{"compound": "isolated slab with 2 metal-atom layers built from bulk P21/c ZrO2 in the (001) orientation", "system": "nothing adsorbed on either face", "method": "PBEsol in Quantum ESPRESSO on r2SCAN+rVV10 geometries", "remark": "not checked against measurements; it may have no barrier to the lower form; only metastable", "surface energy (mean of both faces) [J/m2]": 1.74}
{"compound": "isolated slab with 8 metal-atom layers built from bulk P42/nmc HfO2 in the (112) orientation", "system": "3.6 x 3.6 x 5.2 Å reference cell for hkl, uncovered surfaces", "method": "LDA on r2SCAN+rVV10 geometries", "remark": "not checked against measurements; it may have no barrier to the lower form; only metastable", "surface energy (mean of both faces) [J/m2]": 1.91, "energy relative to the bulk monoclinic (P21/c) phase [meV per cation]": 657.2, "magnitude of the difference between its faces' vacuum levels [eV]": 0.02}
{"compound": "unsupported ultrathin film of rutile-phase TiO2 (P42/mnm) consisting of 6 cation planes parallel to (101)", "system": "nothing adsorbed on either face", "method": "one-shot HSE06 on r2SCAN+rVV10 orbitals and geometries", "remark": "not checked against measurements", "surface energy (mean of both faces) [J/m2]": 1.10}
{"compound": "ZrSi2", "space_group": "Cmcm", "system": "(010) surface, outer planes as cut: Si/Si/Zr/Si2 at depths of 0.0/1.6/2.3/4.5 Å, axes: 3.7 × 14.8 × 3.7 Å", "method": "r2SCAN+rVV10//rev-vdW-DF2", "remark": "not checked against measurements", "surface energy (at mid-range chemical potentials) [J/m2]": 2.24}